Task: estimate the HSE06 on r²SCAN geometries result for an O atom (bonded to 1 In and 2 Ga; 3.32 Å from the defect) at interstitial H (charge +1; as a hydroxyl; nearest metals Ga at 2.3 Å, In at 2.8 Å, In at 2.9 Å, In at 3.2 Å and In at 3.3 Å) in low-density amorphous InGaZnO₄ (5.53 g/cm³) (remark: such values missed their lab check; a learned potential made the glass).
Answer: nuclear quadrupole coupling constant C_Q of ¹⁷O 4.75 MHz